First-principles data

We ran r2SCAN+rVV10 on cubic Mg3NF3 (100) grown on orthorhombic AgCd2GaS4 (100) and found that its work per unit area to separate the interface into two free surfaces is 0.64 J m-2, its minimum interfacial distance is 1.95 angstrom and its interface dipole Δ is -0.93 eV.

We ran r2SCAN+rVV10 with HSE06 band edges on the hexagonal YSi2 (10-10)/orthorhombic CaZrO3 (010) contact (remark: this method failed a lab check: a barrier's change between two metals on one substrate) and found that its Schottky barrier to the conduction band is 1.95 eV and its Schottky barrier to the valence band is 3.69 eV.

When the cubic CoSi (100)/tetragonal PtS (101) contact is calculated with r2SCAN+rVV10 with HSE06 band edges (remark: this method failed a lab check: a barrier's change between two metals on one substrate), the Schottky barrier to the conduction band is 0.75 eV and the Schottky barrier to the valence band is 0.82 eV.

When monoclinic Ir4Si5 (001) grown on cubic Fe4N (100) is calculated with r2SCAN+rVV10, the work per unit area to separate the interface into two free surfaces is 4.33 J m-2, the minimum interfacial distance is 2.26 angstrom and the contact potential Vc is 0.27 eV.

We ran r2SCAN+rVV10 with HSE06 band edges on WSSe on PtSTe (remark: this method failed a lab check: barrier for holes) and found that its valence-band edge of PtSTe above that of WSSe is 0.256 eV.

When cubic TiIr3 (100) grown on tetragonal Ba2CaWO6 (110) is calculated with r2SCAN+rVV10, the minimum interfacial distance is 2.00 angstrom and the interface dipole Δ is 2.39 eV.

When cubic InAs (100) grown on tetragonal SrS2 (001) is calculated with r2SCAN+rVV10, the work per unit area to separate the interface into two free surfaces is 1.86 J m-2, the minimum interfacial distance is 2.31 angstrom and the interface dipole Δ is -0.22 eV.

When CuZn (110) on top of SrMoO4 (112) is calculated with r2SCAN+rVV10 (remark: this method failed a lab check: a work of adhesion's change between two substrates), the reversible work per unit area to separate the interface into two free surfaces is 0.63 J m-2, the adhesion work (no more than twice the surface energy of the metal) is 0.63 J m-2 and the equilibrium contact angle is 128 deg.

When the a-SiO2/AlNb interface is calculated with r2SCAN meta-GGA (remark: a learned potential made the glass), the effective work function is 3.992 eV, the Φm,vac (separated metal slab) is 4.208 eV and the rigid work of separation is 1.042 J m-2.

We ran r2SCAN+rVV10 on P21/c La2Si2O7(001) on P-6m2 WN(10-10) (remark: this method missed its lab check) and found that its out-of-plane static permittivity of the film's bulk crystal is 10.7 and its surface-normal component of the film material's bulk electronic dielectric tensor is 3.27.

When P-6m2 MoC(10-10) on Pna21 BiInO3(010) is calculated with r2SCAN+rVV10 (remark: this method failed a lab check: work of separation), the work per unit area to separate the interface into two free surfaces is 1.96 J m-2.

When a rhombohedral Sr2NI (10-11)/trigonal Se (10-10) junction is calculated with r2SCAN+rVV10 with HSE06 band edges, the valence-band edge of Sr2NI above that of Se is 0.23 eV and the conduction-band edge of Sr2NI above that of Se is 1.45 eV.

We ran HSE06+SOC on AlAs0.8125P0.1875/Zn0.125Mg0.875S, (110) orientation, at the in-plane lattice constant of ZnS0.125Se0.875 and found that its valence-band edge of AlAs0.8125P0.1875 above that of Zn0.125Mg0.875S is 2.089 eV, its theoretical band gap of AlAs0.8125P0.1875 is 1.968 eV and its theoretical band gap of Zn0.125Mg0.875S is 4.295 eV.

We ran r2SCAN+rVV10 on cubic TaN (100) grown on hexagonal LaSeF (0001) and found that its minimum interfacial distance is 2.68 angstrom and its interface dipole Δ is -1.18 eV.

We ran r2SCAN with HSE06 band edges on the a-Al2O3/crystalline MoTaC2 interface (remark: a learned potential made the glass; doubtful) and found that its Schottky barrier to the valence band is 4.252 eV.

When an orthorhombic SrBi2Ta2O9 (100)/cubic SrTiO3 (100) junction is calculated with r2SCAN+rVV10 with HSE06 band edges, the valence-band edge of SrBi2Ta2O9 above that of SrTiO3 is -0.12 eV and the conduction-band edge of SrBi2Ta2O9 above that of SrTiO3 is 0.28 eV.